DFT results

Compound, Space group, Functional, Remark, ΔH_f [eV/atom]
FeAlSn, "I4mm, no. 107", HSE06 hybrid DFT, doubtful: it includes the strain energy of another functional's geometry, 0.27
FeCo2Ni, "I-4m2, no. 119", TM, doubtful: it includes the strain energy of another functional's geometry, -0.03
VMo3B4, P-1, HSE06 hybrid DFT, doubtful: it includes the strain energy of another functional's geometry, -0.63
ordered Sc0.6In0.4N, "Immm, no. 71", rSCAN, doubtful: it includes the strain energy of another functional's geometry, -1.27
CaAu4In2, "I4/mmm, no. 139", r2SCAN meta-GGA, -, -0.47
Sc2NO, "R-3m, no. 166", GGA-PBEsol, -, -2.70
HfPo, "F-43m, no. 216", r2SCAN+SOC, -, 0.73
CdIn2GeP4, "I-42m, no. 121", GGA-PBEsol, -, -0.16